## ScHfRuCu (space group No. 99)
DFT-r2SCAN results
Hf–Ru nearest-neighbor distance: 2.74 angstrom
Hf–Cu nearest-neighbor distance: 2.80 angstrom
Sc–Ru nearest-neighbor distance: 2.83 angstrom

## TlGeSbSe3 (space group P21/m)
r²SCAN+rVV10 results
Ge–Se nearest-neighbor distance: 2.53 angstrom
Sb–Se nearest-neighbor distance: 2.80 angstrom
Tl–Se nearest-neighbor distance: 3.17 angstrom

## MgAl5S8 (space group No. 216)
DFT-r2SCAN results
Al–S nearest-neighbor distance: 2.32 angstrom
Mg–S nearest-neighbor distance: 2.38 angstrom

## Ca3Pd2Ga7 (space group R-3m)
DFT-r2SCAN results
Pd–Ga nearest-neighbor distance: 2.56 angstrom
distance between nearest gallium atoms: 2.67 angstrom
Ca–Pd nearest-neighbor distance: 3.19 angstrom
Ca–Ga nearest-neighbor distance: 3.22 angstrom

## Ca6In5Al (space group No. 65)
DFT-r2SCAN results
Ca–Al nearest-neighbor distance: 3.28 angstrom
Ca–In nearest-neighbor distance: 3.28 angstrom

## Mo3Cr4 (space group I4/mmm)
DFT-r2SCAN results
Mo–Cr nearest-neighbor distance: 2.62 angstrom
distance between nearest chromium atoms: 2.63 angstrom

## La5RuSe4 (space group No. 87)
r²SCAN+rVV10 results
La–Ru nearest-neighbor distance: 2.77 angstrom
La–Se nearest-neighbor distance: 3.02 angstrom

## Cu2NiPaO6 (space group C2/c)
r²SCAN+U results
Cu–O nearest-neighbor distance: 1.89 angstrom
Ni–O nearest-neighbor distance: 1.90 angstrom
Pa–O nearest-neighbor distance: 2.14 angstrom